DFT results

| Compound | Space group | Case | Theory | Result |
|---|---|---|---|---|
| Ga3AlAs2Sb2 | P3m1 | ε_biax = -3% in the (11-20) plane, all other strains zero | GGA-PBEsol | average nearest-neighbor distance ⟨dNN⟩ 2.467 Å; min. Sb–1NN distance 2.539 Å; longest Sb bond length in the first coordination shell 2.591 Å |
| CdZnO2 | P-4m2 | with the lattice vectors of MgZnO2 | r²SCAN | average nearest-neighbor distance ⟨dNN⟩ 1.927 Å; average of the 4 shortest interatomic distances from the Cd site 2.079 Å |
| In4Al3As2Sb5 | R3m | +3% strain along [0001], no Poisson relaxation | r²SCAN | average nearest-neighbor distance ⟨dNN⟩ 2.699 Å; min. As–1NN distance 2.512 Å; longest As bond length in the first coordination shell 2.707 Å |
| rutile-type iridium dioxide | - | [100]–[001] shear strain: +2.25% | r²SCAN | average nearest-neighbor distance ⟨dNN⟩ 1.959 Å; min. O–1NN distance 1.959 Å; longest O bond length in the first coordination shell 1.999 Å |
| Mg3Ca | P63/mmc | on the lattice of Mg3Y | r²SCAN | average nearest-neighbor distance ⟨dNN⟩ 3.196 Å; average of the 12 shortest interatomic distances from the Ca site 3.316 Å |
| gallium orthovanadate | F-43m | with the lattice vectors of AlVO4 | HSE | average nearest-neighbor distance ⟨dNN⟩ 1.678 Å; average of the 4 shortest interatomic distances from the Ga site 1.771 Å |
| Pt3Cu | P4/mmm | with the lattice vectors of Au3Cu | r²SCAN | average nearest-neighbor distance ⟨dNN⟩ 2.762 Å; average of the 12 shortest interatomic distances from the Pt site 2.849 Å |
| Cd3Al2Te6 | R3 | with the lattice vectors of Zn3Al2Te6 | r²SCAN | average nearest-neighbor distance ⟨dNN⟩ 2.626 Å; average of the 4 shortest interatomic distances from the Cd site 2.747 Å |